- MnCl2 (manganese chloride) (space group C2/m, no. 12): rev-vdW-DF2 mean distance from the Cl site to its 3 nearest neighbours 2.524 Å